Computed values

Calculations on orthorhombic HfSiC<sub>2</sub> (Pmc2<sub>1</sub>) (-1.2% (001) biaxial strain) with PET-OMAD-S (machine-learned potential) yield an energy difference ΔE with respect to the unstrained lattice of 4.505 meV/atom and an average in-plane stress (σ<sub>xx</sub> + σ<sub>yy</sub>)/2 (tensile > 0) of -4.780 GPa.
With DFT-PBEsol, we obtain for high-temperature hexagonal barium aluminate (uniaxial strain ∥ [1-100]: -1.5%) an energy difference ΔE with respect to the unstrained lattice of 1.134 meV/atom and a uniaxial stress (tension positive) of -1.647 GPa.
With SevenNet-0 (machine-learned potential), we obtain for SrGeF6 (Fm-3m) (+1.2% biaxial strain in the (111) plane) an energy difference ΔE with respect to the unstrained lattice of 0.666 meV/atom and an average in-plane stress (σ<sub>xx</sub> + σ<sub>yy</sub>)/2 (tensile > 0) of 0.472 GPa.
With DFT (LDA), we obtain for monoclinic Ca<sub>2</sub>SnGeSe<sub>4</sub> (P2/m) ((001) biaxial strain, ε<sub>∥</sub> = -2.25%, ε<sub>⊥</sub> = 0) an energy difference ΔE with respect to the unstrained lattice of 10.48 meV/atom and an average in-plane stress (σ<sub>xx</sub> + σ<sub>yy</sub>)/2 (tensile > 0) of -3.213 GPa.
With PET-MAD-S 1.6+D3(BJ) (machine-learned potential), we obtain for orthorhombic GaAl<sub>2</sub>N<sub>3</sub> (Imm2) (-1% (001) biaxial strain) an energy difference ΔE with respect to the unstrained lattice of 1.982 meV/atom and an average in-plane stress (σ<sub>xx</sub> + σ<sub>yy</sub>)/2 (tensile > 0) of -3.024 GPa.
With GFN1-xTB (tight binding), we obtain for 2H-WSe2 (P63/mmc) (-3% uniaxial strain along [0001]) an energy difference ΔE with respect to the unstrained lattice of 4.900 meV/atom and a uniaxial stress (tension positive) of -3.070 GPa.
Calculations on tetragonal MgCdSe<sub>2</sub> (P-4m2) (-3.6% (001) biaxial strain) with DFT-PBEsol yield an energy difference ΔE with respect to the unstrained lattice of 10.20 meV/atom and an average in-plane stress (σ<sub>xx</sub> + σ<sub>yy</sub>)/2 (tensile > 0) of -1.703 GPa.
With PET-OMat-S (machine-learned potential), we obtain for spinel silicon nitride (uniaxial strain ∥ [111]: +1.5%) an energy difference ΔE with respect to the unstrained lattice of 4.130 meV/atom and a uniaxial stress (tension positive) of 10.41 GPa.
Calculations on C15 TaV<sub>2</sub> (Fd-3m) (uniaxial strain ∥ [110]: -1%) with PET-OMat-S (machine-learned potential) yield an energy difference ΔE with respect to the unstrained lattice of 0.481 meV/atom and a uniaxial stress (tension positive) of -1.021 GPa.
Calculations on rhombohedral PbSnSSe (R3m) (-2% (0001) biaxial strain) with DFT (r2SCAN) yield an energy difference ΔE with respect to the unstrained lattice of 5.792 meV/atom and an average in-plane stress (σ<sub>xx</sub> + σ<sub>yy</sub>)/2 (tensile > 0) of -1.697 GPa.
With r2SCAN+rVV10, we obtain for monoclinic CdSn<sub>2</sub>I<sub>6</sub> (C2/m) (uniaxial strain ∥ [100]: +1%) an energy difference ΔE with respect to the unstrained lattice of 0.145 meV/atom and a uniaxial stress (tension positive) of 0.126 GPa.
Calculations on trigonal Ga<sub>4</sub>B<sub>2</sub>As<sub>3</sub>Sb<sub>3</sub> (P3m1) (+1.5% (0001) biaxial strain) with DFT-PBEsol yield an energy difference ΔE with respect to the unstrained lattice of 4.151 meV/atom and an average in-plane stress (σ<sub>xx</sub> + σ<sub>yy</sub>)/2 (tensile > 0) of 1.948 GPa.